Calculations on the reaction O-[C3H9Si]* + HfCp2Cl2 → O-Hf(C5H5)2Cl* + [C3H9Si]Cl (HfCp2Cl2 = dichlorobis(cyclopentadienyl)hafnium) at a full inhibitor layer of (dimethylamino)trimethylsilane (bound by SiMe3(NMe2) + H* → SiC3H9* + C2H7N; 2.8 per nm²), less one molecule per cell, on a-SiO2 with an OH site density of 4.1 sites/nm² (supercell area 1.45 nm², p_gas = 10 Pa) with transition-state theory on ωB97M-V//r²SCAN+rVV10 (remark: not checked against measurements; a higher saddle may lie on the way; one patch of a glass that a learned potential made; the slab has a lower form; with estimated vibrations) yield a log10 of the net rate per site in s⁻¹ at 150 °C, for this reaction in the absence of competing ones of -27.0, a log10 of the net rate per site in s⁻¹ at 250 °C, for this reaction in the absence of competing ones of -22.3 and a log10 of the net rate per site in s⁻¹ at 350 °C, for this reaction in the absence of competing ones of -19.0.

Calculations on the reaction aniline → NHPh* + H* (by N-H scission, opening one of the surface's Si-N bonds) on β-Si3N4(0001) with 6.0 Cl and 6.0 NH per nm² (1.50 nm² cell, gas at 10 Pa) with transition-state theory on optB88-vdW//r²SCAN+rVV10 (remark: r2SCAN+rVV10 missed its lab check on sticking probabilities; a higher saddle may lie on the way; the product can fall back, so it assumes a further step that takes 1 s; with estimated vibrations) yield a log10 of the net rate per site in s⁻¹ at 150 °C, for this reaction in the absence of competing ones of -28.9, a log10 of the net rate per site in s⁻¹ at 250 °C, for this reaction in the absence of competing ones of -23.9, a log10 of the net rate per site in s⁻¹ at 350 °C, for this reaction in the absence of competing ones of -22.0 and a log10 of the net rate per site in s⁻¹ at 450 °C, for this reaction in the absence of competing ones of -21.0.

With transition-state theory on rev-vdW-DF2//r²SCAN+rVV10, we obtain for the reaction Hf(NMe2)4 → C8H23HfN4* + H* (by C-H scission; Hf(NMe2)4 = tetrakis(dimethylamido)hafnium) on bare W(110) (1.13 nm² cell, gas at 10 Pa) (remark: this method missed its lab check on sticking probabilities) a log10 of the net rate per site in s⁻¹ at 150 °C, for this reaction in the absence of competing ones of 4.1, a log10 of the net rate per site in s⁻¹ at 250 °C, for this reaction in the absence of competing ones of 4.1, a log10 of the net rate per site in s⁻¹ at 350 °C, for this reaction in the absence of competing ones of 4.0 and a log10 of the net rate per site in s⁻¹ at 450 °C, for this reaction in the absence of competing ones of 4.0.

Calculations on the reaction Hf(NMe2)4 → Hf(NMe2)3* + NMe2* (Hf(NMe2)4 = tetrakis(dimethylamido)hafnium) at a full inhibitor layer of butylamine (bound by BuNH2 → C4H10N* + ½ H2; 2.5 per nm²) on bare Ru(0001) (1.57 nm² cell, gas at 10 Pa) with transition-state theory on r²SCAN+rVV10 (remark: not checked against measurements; from a constrained structure, not a true saddle; the final products' energy is unknown; the inhibitors move aside, over an unknown barrier; with estimated vibrations) yield a log10 of the net rate per site in s⁻¹ at 150 °C, for this reaction in the absence of competing ones of -22.9, a log10 of the net rate per site in s⁻¹ at 250 °C, for this reaction in the absence of competing ones of -19.8 and a log10 of the net rate per site in s⁻¹ at 350 °C, for this reaction in the absence of competing ones of -17.7.

Calculations on the reaction O-H* + GaMe3 → O-GaMe2* + CH4 (GaMe3 = trimethylgallium) on a-Al2O3 with an OH site density of 7.2 sites/nm² (supercell area 1.11 nm², p_gas = 10 Pa) with transition-state theory on optB88-vdW//r²SCAN+rVV10 (remark: r2SCAN+rVV10 missed its lab check on sticking probabilities; includes a surface proton's move; one patch of a glass that a learned potential made; the slab has a lower form) yield a log10 of the net rate per site in s⁻¹ at 150 °C, for this reaction in the absence of competing ones of 4.4, a log10 of the net rate per site in s⁻¹ at 250 °C, for this reaction in the absence of competing ones of 4.3, a log10 of the net rate per site in s⁻¹ at 350 °C, for this reaction in the absence of competing ones of 4.3 and a log10 of the net rate per site in s⁻¹ at 450 °C, for this reaction in the absence of competing ones of 4.1.

Calculations on the reaction O-H* + HfCp(NMe2)3 → O-Hf(C5H5)(NMe2)2* + HNMe2 (HfCp(NMe2)3 = (cyclopentadienyl)tris(dimethylamido)hafnium) at a full inhibitor layer of ethanol (bound by EtOH + OH* → C2H5O* + H2O; 5.9 per nm²) on a-HfO2 with an OH site density of 6.7 sites/nm² (supercell area 1.19 nm², p_gas = 10 Pa) with transition-state theory on HSE06-D3(BJ)//r²SCAN+rVV10 (remark: not checked against measurements; a surface atom is drawn up, over an unknown barrier; an unconfirmed saddle; one patch of a glass that a learned potential made; with estimated vibrations) yield a log10 of the net rate per site in s⁻¹ at 150 °C, for this reaction in the absence of competing ones of -27.5, a log10 of the net rate per site in s⁻¹ at 250 °C, for this reaction in the absence of competing ones of -23.6 and a log10 of the net rate per site in s⁻¹ at 350 °C, for this reaction in the absence of competing ones of -21.0.

With transition-state theory on rev-vdW-DF2//r²SCAN+rVV10, we obtain for the reaction HfCl4 → HfCl3* + Cl* at a full inhibitor layer of butylphosphonic acid (bound by BuPO3H2 → PC4H10O3* + ½ H2; 5.9 per nm²) on pristine Mo(110) (supercell area 1.54 nm², p_gas = 10 Pa) (remark: not checked against measurements; a higher saddle may lie on the way; a product has no bond to the surface, and might desorb; an inhibitor lifts off the surface, over an unknown barrier; from a constrained structure, not a true saddle; includes a rearrangement of the surface; the inhibitors move aside, over an unknown barrier; the product can fall back, so it assumes a further step that takes 1 s; the top may be a constrained point on the way into the layer; with estimated vibrations) a log10 of the net rate per site in s⁻¹ at 150 °C, for this reaction in the absence of competing ones of -14.8, a log10 of the net rate per site in s⁻¹ at 250 °C, for this reaction in the absence of competing ones of -12.1 and a log10 of the net rate per site in s⁻¹ at 350 °C, for this reaction in the absence of competing ones of -11.8.

With transition-state theory on rev-vdW-DF2//r²SCAN+rVV10, we obtain for the reaction [C4H9O3P]H* + RuO4 → [C4H9O3P]ORuO2(OH)* at a full inhibitor layer of butylphosphonic acid (bound by BuPO3H2 → PC4H10O3* + ½ H2; 5.6 per nm²) on bare TiN(100) surface (supercell area 1.78 nm², p_gas = 10 Pa) (remark: not checked against measurements; an unconfirmed saddle; its electronic state is in doubt; the adsorbed precursor is ionized, so this holds only at about one per cell; with estimated vibrations) a log10 of the net rate per site in s⁻¹ at 150 °C, for this reaction in the absence of competing ones of -9.4, a log10 of the net rate per site in s⁻¹ at 250 °C, for this reaction in the absence of competing ones of -7.7 and a log10 of the net rate per site in s⁻¹ at 350 °C, for this reaction in the absence of competing ones of -6.5.